- second transition state in the aqueous cleavage of the Ge-H bond of GeH(GeH3)2-H (a cluster model of germanium) by OH⁻, 3 further explicit waters, etchant at 1 mol/L, direct path with no adduct; at this point: H transfer: B3LYP-D4/C-PCM Ge-H distance (bond to the leaving group) 3.361 Å, magnitude of the imaginary frequency 1286 cm-1
- transition state in the aqueous oxidation of the Ge-H bond of GeH(GeH3)(OH)-H (a cluster model of germanium) by peracetic acid, 3 further explicit waters, etchant at 1 mol/L, one-step oxidation; at this point: Ge-O forms, H-O forms, Ge-H breaks, O-O breaks and 2 H transfers: B3LYP-D4/C-PCM Ge-H distance (bond to the leaving group) 1.632 Å, magnitude of the imaginary frequency 817 cm-1, Ge-O distance (forming bond) 2.972 Å, angle between the forming bond and the bond to the leaving group 13 degrees